Simulation summary

With PBEsol on r2SCAN geometries, we obtain for the recoil ejection of Al from the surface of pristine Al(110) after an uptake of 8.9 O atoms nm⁻² (Al pushed directly away from the surface along its normal, 2 Al-Al and 4 Al-O bonds holding it, 0.49 Å beneath the uppermost atom, 0.90 nm² cell at 0 K) (remark: the same calculation in r2SCAN missed its lab check on differences between elements' cohesive energies) a rigid dissociation energy for loss of neutral Al (no atoms relaxed) of 12.85 eV. Calculations on the recoil ejection of AlCl from the surface of initially clean α-Al$_2$O$_3$(0001) after substitution of O by 2 Cl (2.9 nm⁻²) (kick along the outward normal to the group fragment of 1 Al and 1 Cl as a whole with ligands that it shared with its neighbours, which has 3 Al-O and 1 Cl-Al bonds to the surface and whose Al lies 2.31 Å below the highest atom, 1.37 nm² cell at 0 K) with r²SCAN (remark: not checked against measurements) yield a frozen-atom removal energy (to take neutral fragment of 1 Al and 1 Cl far away with every atom frozen) of 11.98 eV. With r²SCAN, we obtain for the recoil ejection of HfCl from the surface of hydroxylated monoclinic HfO2(001), with 7.6 bridging OH per nm², then modified (OH replaced by Cl: 0.9 per nm²) (HfCl with its shared ligands kicked outward normal to the surface, its Hf bonded to 5 surface O atoms and its Cl atoms making 1 bonds to surface Hf, Hf 1.80 Å under the uppermost atom, 1.06 nm², 0 K) (remark: not checked against measurements) an unrelaxed removal energy of neutral HfCl (all atoms fixed) of 20.12 eV.